Simulation summary

Within r²SCAN, CaMgIr (#62) is found to have an electric field gradient V_zz at Ir of -9.03 ×10²¹ V/m², an iridium electric field gradient (EFG) asymmetry parameter of 0.03, an absolute value of eQV_zz/h at the iridium nucleus of 178 MHz and a highest ν_NQR(Ir) of 89.1 MHz.

Within r²SCAN, HfZrAuN (Cmcm) is found to have an electric field gradient V_zz at Au of 29.4 ×10²¹ V/m², a gold electric field gradient (EFG) asymmetry parameter of 0.08, an absolute value of eQV_zz/h at the gold nucleus of 389 MHz and a highest ν_NQR(Au) of 195 MHz.

Ca₂RhIrZn (#44) was studied in r²SCAN, where its electric field gradient V_zz at Rh equals 6.77 ×10²¹ V/m².

LaMnIrGe₂ (#119) was studied in r²SCAN, where its electric field gradient V_zz at Ir equals 0.69 ×10²¹ V/m², its iridium electric field gradient (EFG) asymmetry parameter equals 0.12, its absolute value of eQV_zz/h at the iridium nucleus equals 13.5 MHz and its highest ν_NQR(Ir) equals 6.79 MHz.

ScNi₂Pt (#123) was studied in r²SCAN, where its electric field gradient V_zz at Pt equals -14.8 ×10²¹ V/m² and its platinum electric field gradient (EFG) asymmetry parameter equals 0.00.

La₁₁Pt₄Ga₉ (#65) was studied in r²SCAN, where its electric field gradient V_zz at Pt equals 42.4 ×10²¹ V/m² and its platinum electric field gradient (EFG) asymmetry parameter equals 0.52.

Within r²SCAN, SrHgPb (P63mc) is found to have an electric field gradient V_zz at Hg of 13.2 ×10²¹ V/m² and a mercury electric field gradient (EFG) asymmetry parameter of 0.00.

Within r²SCAN, YCoIrB2 (I-4m2) is found to have an electric field gradient V_zz at Co of 0.45 ×10²¹ V/m², an absolute value of eQV_zz/h at the cobalt nucleus of 4.53 MHz and a highest ν_NQR(Co) of 0.971 MHz.

Within r²SCAN, IrGa (#12) is found to have an electric field gradient V_zz at Ir of 3.28 ×10²¹ V/m², an iridium electric field gradient (EFG) asymmetry parameter of 0.03, an absolute value of eQV_zz/h at the iridium nucleus of 64.8 MHz and a highest ν_NQR(Ir) of 32.4 MHz.

Within r²SCAN, CsAu(IO₃)₄ (#5) is found to have an electric field gradient V_zz at Au of 12.9 ×10²¹ V/m² and a gold electric field gradient (EFG) asymmetry parameter of 0.24.

Within r²SCAN, CaYAg (I4mm) is found to have an electric field gradient V_zz at Ag of 1.15 ×10²¹ V/m² and a silver electric field gradient (EFG) asymmetry parameter of 0.08.

Zr₆AuZn₅ (#71) was studied in r²SCAN, where its electric field gradient V_zz at Au equals 0.62 ×10²¹ V/m², its gold electric field gradient (EFG) asymmetry parameter equals 0.68, its absolute value of eQV_zz/h at the gold nucleus equals 8.25 MHz and its highest ν_NQR(Au) equals 4.43 MHz.

Mg₃RhIr₂Ga₃ (#189) was studied in r²SCAN, where its electric field gradient V_zz at Ir equals -3.10 ×10²¹ V/m², its iridium electric field gradient (EFG) asymmetry parameter equals 0.00, its absolute value of eQV_zz/h at the iridium nucleus equals 61.2 MHz and its highest ν_NQR(Ir) equals 30.6 MHz.

Li₆Ir₂Ga (#166) was studied in r²SCAN, where its electric field gradient V_zz at Ir equals -7.16 ×10²¹ V/m² and its iridium electric field gradient (EFG) asymmetry parameter equals 0.00.

Within r²SCAN, Y3AgAl (Cmcm) is found to have an electric field gradient V_zz at Ag of -1.16 ×10²¹ V/m², a silver electric field gradient (EFG) asymmetry parameter of 0.43, an electric field gradient V_zz at Al of -0.08 ×10²¹ V/m², an aluminum electric field gradient (EFG) asymmetry parameter of 0.13, an absolute value of eQV_zz/h at the aluminum nucleus of 0.300 MHz and a highest ν_NQR(Al) of 0.090 MHz.

NiPtSi (Pnma) was studied in r²SCAN, where its electric field gradient V_zz at Pt equals -2.35 ×10²¹ V/m² and its platinum electric field gradient (EFG) asymmetry parameter equals 0.50.